Simulation summary

1. Hf2Zr6ON in Fm-3m, uniaxially strained by +1% along [110], zero transverse strain: DFT-r2SCAN density of states within about 0.2 eV of the Fermi level 0.781 states/eV per atom, energy relative to the unstrained cell 1.381 meV/atom, uniaxial stress, positive in tension 2.406 GPa
2. Sr-Sc-Ir-Ga compound SrScIr2Ga2 in P-3m1: rev-vdW-DF2 density of states within about 0.2 eV of the Fermi level 0.336 states/eV per atom
3. Zr8V in I4/mmm: DFT-PBEsol density of states within about 0.2 eV of the Fermi level 1.557 states/eV per atom
4. HfNbGe2 in P-6m2, at 5 GPa: WC density of states within about 0.2 eV of the Fermi level 0.519 states/eV per atom, mean Fermi velocity 5.180 10⁵ m/s